First-principles data

PbZrTe3 [P6_3/mmc, No. 194]
functional: PBEsol
remark: doubtful: it includes the strain energy of another functional's geometry
E_form: -0.39 eV/atom

SnGe2Te3 [P3m1, No. 156]
functional: PBEsol
Voigt–Reuss–Hill shear modulus: 31.22 GPa
Young's modulus E in the Hill approximation: 75.11 GPa
elastic stiffness c11: 97.08 GPa
elastic stiffness c12: 18.24 GPa
elastic stiffness c13: 26.63 GPa